First-principles data

GGA-PBEsol predicts that N-terminated B1 TaN(111) in contact with fcc iridium (111) (from bottom to top, interface supercell of 3:4 surface cells, strain no more than 0.5%, close-packed rows 30° off those of the crystal before) (remark: the same calculation in r2SCAN missed its lab check; an idealized interface; a layer is distorted or partly rebuilt; counted to the lower form of the bare face) has a work of adhesion (between the lower TaN and the upper Ir) of 2.85 J/m².
RPBE gives the Al-terminated θ-CuAl2(110) / 7 atomic planes of N-terminated rock-salt TaN(111) / Al-terminated θ-CuAl2(110) junction (listed from the bottom up, matched at 3:7:3 surface cells, strained by up to 2.1%, each crystal's close-packed rows turned from the last one's by 17° then 17°) (remark: the same calculation in r2SCAN missed its lab check; an idealized interface; a layer is distorted or partly rebuilt; counted to the lower form of the bare face) a work of adhesion (between the lower CuAl2 and the TaN) of 0.48 J/m² and a work of adhesion (between the TaN and the upper CuAl2) of 0.54 J/m².